Calculated properties

| Formula | Symmetry | Case | Method | Result | experiment |
|---|---|---|---|---|---|
| hexagonal zinc telluride (ZnTe) | P6₄22 | - | r2SCAN+rVV10 | formation energy relative to the convex hull 141 meV atom⁻¹; cohesive energy Ec 2.49 eV per atom; ρ_calc 6.29 g/cc; E_form (SOC) -0.385 eV per atom | ZnTe (F-43m): cohesive energy 2.4 eV per atom, formation enthalpy -28.5 kcal/mol (298 K); ZnTe (cubic, F-43m): density 5.636 g/cm³ (single crystal, 298 K) |
| monoclinic magnesium metaphosphate (MgP₂O₆) | C2/c | calculated at 300 K | r2SCAN | percentage ratio of third-order to harmonic forces under classical thermal sampling 13; percentage of the inverse lifetime of heat-carrying phonons due to four-phonon collisions 25; tunnelling contribution as a percentage of thermal conductivity 24 | - |